First-principles data

## HfNiRhIr [Pmmm]
r2SCAN results
magnetisation: 0.086 T
spin polarisation at Fermi level: 21 %

## Mg2Ni6N [Fm-3m]
r2SCAN results
magnetisation: 0.092 T
spin polarisation at Fermi level: 52 %

## MgTi4S8 [R-3m]
r2SCAN results
magnetisation: 0.042 T
spin polarisation at Fermi level: 5 %